First-principles data

Task: estimate the r2SCAN on r2SCAN+rVV10 geometries result for reacted HBr (split into Br (on Hf) and H (on O)) on fluorinated m-HfO2(001) with 7.6 bridging F/nm² (surface concentration Γ = 0.95 nm⁻²) (remark: one of several forms of this termination; the surface is metastable, as it has a lower form; other products may be lower).
Answer: shift of the vacuum level by the adsorbate (relative to the adsorbate-free surface) 0.30 eV